compound & symmetry & case & method & calculated band gap [eV] \\
\hline
SrLiAs & P$\bar{6}$m2 & - & HSE06 hybrid DFT & 1.2 \\
Na$_2$K$_2$SiO$_4$ & C2/m & - & HSE06 hybrid DFT & 2.0 \\
RbAsS2 & Cc & -1% biaxial strain in the (010) plane & M06-SX & 3.0 \\
CsRbSrCaAs2 & Pmm2 & - & HISS & 1.9 \\
ScS$_2$ & C2/m & - & DFT (PBEsol) & 1.3 \\
MgAs$_2$O$_6$ & P$\bar{3}$1m & -1.6% uniaxial strain parallel to [11$\bar{2}$0] & DD-r2SCANH & 7.3 \\
Cu$_2$Al$_3$ & I4/mmm & at a pressure of 4 GPa & HISS & 0.0 \\
TiAu4 & I4/m & -1.5% uniaxial strain along [100] & PBEsol+DMFT & 0.0 \\